Ba3YMo2O9 (C2/m) by r²SCAN+U → electron effective mass for density of states calculations 5.2 m_0, effective conduction band density of states (300 K) 3e+20 cm^-3, ΔE to next CB (same spin) 0.00 eV, hole eff. mass 10 m_0, hole density-of-states effective mass 7.7 m_0, effective density of states for holes at T = 300 K 5.3e+20 cm^-3
MgZrPt2Sb2 (I-42d) by DFT (r2SCAN) → elastic tensor component C11 185 GPa, elastic tensor component C12 92.2 GPa, elastic tensor component C13 89.6 GPa, elastic tensor component C33 185 GPa, elastic tensor component C44 66.1 GPa, elastic tensor component C66 61.1 GPa
Ni6Ga8Si (R-3) by DFT (r2SCAN) → absorptive part of the interband relative permittivity at 0.5 eV 28, absorptive part of the interband relative permittivity at 0.75 eV 9.2, absorptive part of the interband relative permittivity at 1 eV 12, absorptive part of the interband relative permittivity at 1.25 eV 19, absorptive part of the interband relative permittivity at 1.5 eV 20, absorptive part of the interband relative permittivity at 2 eV 18
Na4Ce3MnSe8 (R-3m) by r²SCAN+rVV10 → density of states at the Fermi level 0.88 per eV per atom
C16H22O14P4Pr2 (P-1) by hybrid DFT (HSE06) (remark: 4f levels left out) → computed minimum vertical gap between the valence and conduction bands 4.70 eV
RbTl2CaCl5 (Immm) by r²SCAN+rVV10 → occupied Cl 3p band center relative to the valence band maximum -1.61 eV
NaGeNbO5 (P2_1/c) by DFT (r2SCAN) → heat of formation -2.40 eV/atom
Mg2Pd4SnBi (R-3m) by DFT (r2SCAN) (remark: metallic, and in good metals electrons carry most of the heat) → Pugh ratio (K/G) 3.71, longitudinal elastic wave velocity (vl) 3.95 km s⁻¹, vt 1.76 km s⁻¹, average speed of sound 1.99 km s⁻¹, Debye temperature TD 227 K, minimal lattice thermal conductivity (k_min) 0.62 W/(m K)
CaIrB (Cmce) by DFT (r2SCAN) → volume per atom 18.0 Å³ per atom
Sc6MnAl2 (P-62m) by DFT (r2SCAN) → electric field gradient Vzz at Mn 4.02 ×10²¹ V/m², asymmetry parameter of the electric field gradient at Mn 0.00, Mn quadrupolar coupling magnitude 32.1 MHz, highest Mn NQR frequency 9.63 MHz, electric field gradient Vzz at Al 3.62 ×10²¹ V/m², asymmetry parameter of the electric field gradient at Al 0.00
PbBiO2I (Cmcm) by DFT (r2SCAN) → volume per atom 22.9 Å³ per atom
DyCuS2 (Pnma) by DFT (r2SCAN) → mean net atomic charge of Dy from Bader analysis 1.94 e, mean net atomic charge of Cu from Bader analysis 0.49 e, mean net atomic charge of S from Bader analysis -1.22 e
Ni3OF5 (Amm2) by r²SCAN+U → mean net atomic charge of Ni from Bader analysis 1.52 e, mean net atomic charge of O from Bader analysis -0.78 e, mean net atomic charge of F from Bader analysis -0.75 e
Sc4SnSbTe2 (P2/m) by r²SCAN+rVV10 → density of states at the Fermi level 0.30 per eV per atom
Ag3Ga2 (Pnma) by DFT (r2SCAN) → Ag 4d electron count per atom (filled states) 9.8, Ag 4d-band center vs. EF (occupied states) -5.17 eV, Ga 4s electron count per atom (filled states) 1.4, Ga 4s-band center vs. EF (occupied states) -6.15 eV, Ga 4p electron count per atom (filled states) 2.3, Ga 4p-band center vs. EF (occupied states) -3.51 eV
CdFe2AsO4 (C2/c) by r²SCAN+U → heat of formation -1.07 eV/atom